DFT results

Crystal	Space group	Case	Theory	Result
TaNbC$_2$	P-6m2	lattice parameters set to TaNbN$_2$ values	optB88-vdW	calculated VBM–CBM gap 0.00 eV
MnFeNi$_6$	Fm-3m	(001)-plane biaxial strain: -2.25%	DFT (PBEsol)	net magnetic moment μ 1.20 μB/atom